| Crystal | System | Method | Remark | Result |
|---|---|---|---|---|
| wet-chemical Si-H bond oxidation by aqueous H2O2 in a Si(SiH3)3-H cluster representing silicon | 2 additional explicit water molecules, 1 M etchant, stepwise oxidation | LC-ωPBE-D3(BJ)/SMD//B3LYP-D4 | this method missed its lab check; the change with temperature is unreliable | log10 of the pseudo-first-order Eyring rate constant per bond in s⁻¹ at 80 °C and 1 mol/L etchant -12.3 |
| HF-mediated Si–O bond scission in aqueous SiF3-OTi(OH)3 (a molecular model of titanium silicate) | extra explicit waters: 3, etchant: 1 M, mechanism: associative | PBE0-D3(BJ)/SMD//B3LYP-D4 | this method missed its lab check; the change with temperature is unreliable; the metal has fewer neighbors than in many solids, so may react far more easily than its film; the metal may hold too few waters; forms with a further bridge, which can be much lower, were left out | log10 of the pseudo-first-order Eyring rate constant per bond in s⁻¹ at 80 °C and 1 mol/L etchant 5.3 |
| aqueous-phase Si-O bond breaking of the silylated oxide or low-k film cluster model Si(OH)3-OSi(CH3)3 by HF | extra explicit waters: 3, etchant: 1 M, mechanism: associative | LC-ωPBE-D3(BJ)/SMD//B3LYP-D4 | this method missed its lab check; the change with temperature is unreliable | log10 of the pseudo-first-order Eyring rate constant per bond in s⁻¹ at 80 °C and 1 mol/L etchant 1.8 |
| Ge(SiH3)(OH)F-SiH3 + CH3C(O)OOH reaction in water (Ge-Si bond oxidation, cluster model of SiGe) | 3 additional explicit water molecules, 1 M etchant, stepwise oxidation | PBE0-D3(BJ)/SMD//B3LYP-D4 | this method missed its lab check; the change with temperature is unreliable; ωB97M-V's barriers for Ge and SiGe are far above those from measured etch rates | log10 of the pseudo-first-order Eyring rate constant per bond in s⁻¹ at 80 °C and 1 mol/L etchant 1.6 |
| the aqueous cleavage of the Ge-Ge bond of GeH2(OH)-GeH3 (a cluster model of germanium) by HF2⁻ with NH4⁺ | 3 further explicit waters, etchant at 1 mol/L, its parts already together, direct path with no adduct | r2SCAN-D4/SMD//B3LYP-D4 | this method missed its lab check; the change with temperature is unreliable; ωB97M-V's barriers for Ge and SiGe are far above those from measured etch rates | log10 of the per-bond transition state theory rate in s⁻¹ at 80 °C with 1 M preformed etchant complex -7.4 |
| aqueous-phase Si-H oxidation of SiF3-H by H2O2 with HF | multi-step oxidation pathway, 3 extra explicit waters, 1 mol L⁻¹ pre-associated etchant | ωB97M-V/C-PCM//B3LYP-D4 | this method missed its lab check; the change with temperature is unreliable | log10 of the per-bond transition state theory rate in s⁻¹ at 80 °C with 1 M preformed etchant complex -1.1 |
| aqueous-phase scission of the tin–oxygen bond in Sn(OH)3-OSn(OH)3 (a molecular model for SnO2) by H3PO4 | 4 extra explicit H2O, [etchant] = 1 M, incoming ligand coordinates to the metal first | PBE0-D3(BJ)/SMD//B3LYP-D4 | this method missed its lab check; the change with temperature is unreliable; rough, as its top isn't a saddle; the metal has fewer neighbors than in many solids, so may react far more easily than its film; the metal may hold too few waters; ωB97M-V's barriers on metals are below measured ones; forms with a further bridge, which can be much lower, were left out | log10 of the pseudo-first-order Eyring rate constant per bond in s⁻¹ at 80 °C and 1 mol/L etchant 7.4; log10 of the pseudo-first-order Eyring rate constant per bond in s⁻¹ at 160 °C and 1 mol/L etchant 8.5 |
| aqueous-phase scission of the gallium–nitrogen bond in Ga(NH2)2(NH3)-NHGa(NH2)2(NH3) (a molecular model for GaN) by HF | 3 extra explicit H2O, [etchant] = 1 M, incoming ligand coordinates to the metal first | r2SCAN-D4/SMD//B3LYP-D4 | this method missed its lab check; the change with temperature is unreliable; the metal has fewer neighbors than in many solids, so may react far more easily than its film; the metal may hold too few waters; ωB97M-V's barriers on metals are below measured ones; forms with a further bridge, which can be much lower, were left out | log10 of the pseudo-first-order Eyring rate constant per bond in s⁻¹ at 80 °C and 1 mol/L etchant 3.9 |
| aqueous HF2⁻ cleavage of the Si-O bond of Si(OH)2-O in a Si(OH)2O(SiH2O)4 ring cluster for SiO2 | extra explicit waters: 3, etchant: 1 M, mechanism: associative | PBE0-D3(BJ)/SMD//B3LYP-D4 | this method missed its lab check; the change with temperature is unreliable; rough, as its top isn't a saddle | log10 of the pseudo-first-order Eyring rate constant per bond in s⁻¹ at 80 °C and 1 mol/L etchant 4.6 |
| Si–O bond-breaking reaction of water with Si(OSiH3)3-OH (a cluster mimicking SiO2) promoted by H2PO4⁻(aq) | extra explicit waters: 3, etchant: 1 M, mechanism: associative | r2SCAN-D4/SMD//B3LYP-D4 | this method missed its lab check; the change with temperature is unreliable | log10 of the pseudo-first-order Eyring rate constant per bond in s⁻¹ at 80 °C and 1 mol/L etchant 3.1; log10 of the pseudo-first-order Eyring rate constant per bond in s⁻¹ at 160 °C and 1 mol/L etchant 3.0 |
| the aqueous cleavage of the Zn-O bond of Zn(OH)(H2O)2-OSn(OH)3 (a cluster model of an oxide of In, Ga, Zn or Sn, such as IGZO or ITO) by HCl | 3 further explicit waters, etchant at 1 mol/L, its parts already together, a path on which the metal first binds the new group | ωB97M-V/C-PCM//B3LYP-D4 | this method missed its lab check; the change with temperature is unreliable; the metal has fewer neighbors than in many solids, so may react far more easily than its film; the metal may hold too few waters; ωB97M-V's barriers on metals are below measured ones; forms with a further bridge, which can be much lower, were left out | log10 of the per-bond transition state theory rate in s⁻¹ at 80 °C with 1 M preformed etchant complex 8.4 |
| aqueous cleavage of the Si-Sb bond of Si(OH)3-SbH2 (a cluster model of antimony-doped silicon) by water | 3 additional explicit water molecules, pure water, associative mechanism | LC-ωPBE-D3(BJ)/SMD//B3LYP-D4 | this method missed its lab check; the change with temperature is unreliable | log₁₀(k_TST/s⁻¹) per bond (pure H₂O, 80 °C) 1.4; log₁₀(k_TST/s⁻¹) per bond (pure H₂O, 160 °C) 2.0 |
| aqueous cleavage of the Si-O bond of Si((CH2)3NH2)(OH)2-OSiH3 (a cluster model of a low-k film or a silane's monolayer) by acid hydrolysis with H3O⁺ | extra explicit waters: 3, etchant: 1 M, mechanism: associative | r2SCAN-D4/SMD//B3LYP-D4 | this method missed its lab check; the change with temperature is unreliable | log10 of the pseudo-first-order Eyring rate constant per bond in s⁻¹ at 80 °C and 1 mol/L etchant 0.1; log10 of the pseudo-first-order Eyring rate constant per bond in s⁻¹ at 160 °C and 1 mol/L etchant 2.2 |
| the aqueous cleavage of the Y-O bond of YCl2(H2O)-OY(OH)2(H2O) (a cluster model of Y2O3) by HCl | 3 further explicit waters, etchant at 1 mol/L, its parts already together, a path on which the metal first binds the new group | ωB97M-V/C-PCM//B3LYP-D4 | this method missed its lab check; the change with temperature is unreliable; the metal has fewer neighbors than in many solids, so may react far more easily than its film; the metal may hold too few waters; ωB97M-V's barriers on metals are below measured ones; forms with a further bridge, which can be much lower, were left out | log10 of the per-bond transition state theory rate in s⁻¹ at 80 °C with 1 M preformed etchant complex 5.9 |
| the aqueous cleavage of the Si-N bond of Si(NH2)3-NHSi(CH3)3 (a cluster model of SiCN) by water (helped by H3PO4) | 3 further explicit waters, etchant at 1 mol/L, associative path | ωB97M-V/C-PCM//B3LYP-D4 | this method missed its lab check; the change with temperature is unreliable; probably overstates the barrier, as another protonated group would leave first; another of the molecules may react from a side branch more easily; rough, as its top isn't a saddle; ωB97M-V's Si-N barriers are far below those from measured etch rates | log10 of the pseudo-first-order Eyring rate constant per bond in s⁻¹ at 80 °C and 1 mol/L etchant 8.6; log10 of the pseudo-first-order Eyring rate constant per bond in s⁻¹ at 160 °C and 1 mol/L etchant 7.1 |
| aqueous-phase scission of the yttrium–oxygen bond in YF2(H2O)-OY(OH)2(H2O) (a molecular model for Y2O3) by H3PO4 | 3 extra explicit H2O, [etchant] = 1 M, incoming ligand coordinates to the metal first | LC-ωPBE-D3(BJ)/SMD//B3LYP-D4 | this method missed its lab check; the change with temperature is unreliable; rough, as its top isn't a saddle; the metal has fewer neighbors than in many solids, so may react far more easily than its film; the metal may hold too few waters; ωB97M-V's barriers on metals are below measured ones; forms with a further bridge, which can be much lower, were left out | log10 of the pseudo-first-order Eyring rate constant per bond in s⁻¹ at 80 °C and 1 mol/L etchant 7.2; log10 of the pseudo-first-order Eyring rate constant per bond in s⁻¹ at 160 °C and 1 mol/L etchant 8.0 |
| Ge–O bond cleavage in Ge(OH)3-OSiH3 (a cluster model of SiGe oxide) by HF in aqueous solution | extra explicit waters: 4, etchant: 1 M, mechanism: associative | r2SCAN-D4/SMD//B3LYP-D4 | this method missed its lab check; the change with temperature is unreliable | log10 of the pseudo-first-order Eyring rate constant per bond in s⁻¹ at 80 °C and 1 mol/L etchant 6.8 |
| the aqueous cleavage of the Si-C bond of Si(CH3)(OH)2-CH3 (a cluster model of a low-k organosilicate) by water | 3 further explicit waters, in pure water, dissociative path | r2SCAN-D4/SMD//B3LYP-D4 | this method missed its lab check; the change with temperature is unreliable | log₁₀(k_TST/s⁻¹) per bond (pure H₂O, 80 °C) -14.5; log₁₀(k_TST/s⁻¹) per bond (pure H₂O, 160 °C) -11.0 |
| oxidation of the Si–H bond in the silicon cluster model Si(SiH3)3–H by HO2⁻ in aqueous solution | 2 additional explicit water molecules, 1 M etchant, stepwise oxidation | PBE0-D3(BJ)/SMD//B3LYP-D4 | this method missed its lab check; the change with temperature is unreliable | log10 of the pseudo-first-order Eyring rate constant per bond in s⁻¹ at 80 °C and 1 mol/L etchant -0.6 |
| Ga(OH)2(H2O)-AsH2 + H2O2 reaction in water (Ga–As bond oxidation, cluster model of GaAs) | 3 additional explicit water molecules, 1 M etchant, stepwise oxidation | ωB97M-V/C-PCM//B3LYP-D4 | this method missed its lab check; B3LYP-D4 and ωB97M-V disagree, so the saddle may be misplaced; probably too high, as this functional overestimates saddles with a long O-O bond; the metal has fewer neighbors than in many solids, so may react far more easily than its film; the metal may hold too few waters; ωB97M-V's barriers on metals are below measured ones | log10 of the pseudo-first-order Eyring rate constant per bond in s⁻¹ at 25 °C and 1 mol/L etchant -10.3 |
| aqueous-phase scission of the silicon–germanium bond in SiH2(GeH3)-GeH3 (a molecular model for SiGe) by HF | 1 explicit waters beyond the reactants, c(etchant) = 1 mol/L, associative | r2SCAN-D4/SMD//B3LYP-D4 | this method missed its lab check; the change with temperature is unreliable; ωB97M-V's barriers for Ge and SiGe are far above those from measured etch rates | log10 of the pseudo-first-order Eyring rate constant per bond in s⁻¹ at 80 °C and 1 mol/L etchant -7.9 |
| Ge-H bond cleavage in Ge(GeH3)(SiH3)2-H (a cluster model of SiGe) by F⁻ in aqueous solution | with 3 extra water molecules treated explicitly, 1 mol L⁻¹ etchant, direct pathway involving no adduct | LC-ωPBE-D3(BJ)/SMD//B3LYP-D4 | this method missed its lab check; the change with temperature is unreliable; ωB97M-V's barriers for Ge and SiGe are far above those from measured etch rates | log10 of the pseudo-first-order Eyring rate constant per bond in s⁻¹ at 80 °C and 1 mol/L etchant -16.6 |
| aqueous-phase scission of the silicon–oxygen bond in SiF3-OSiH3 (a molecular model for SiO2) by H3PO4 | etchant at 1 mol/L, no additional explicit waters, associative path | r2SCAN-D4/SMD//B3LYP-D4 | this method missed its lab check; the change with temperature is unreliable | log10 of the pseudo-first-order Eyring rate constant per bond in s⁻¹ at 80 °C and 1 mol/L etchant 3.5; log10 of the pseudo-first-order Eyring rate constant per bond in s⁻¹ at 160 °C and 1 mol/L etchant 3.7 |
| the aqueous cleavage of the Si-Ge bond of SiH(OH)2-GeH3 (a cluster model of SiGe) by NH2O⁻ | 3 further explicit waters, etchant at 1 mol/L, associative path | LC-ωPBE-D3(BJ)/SMD//B3LYP-D4 | this method missed its lab check; the change with temperature is unreliable; ωB97M-V's barriers for Ge and SiGe are far above those from measured etch rates | log10 of the pseudo-first-order Eyring rate constant per bond in s⁻¹ at 80 °C and 1 mol/L etchant 5.9 |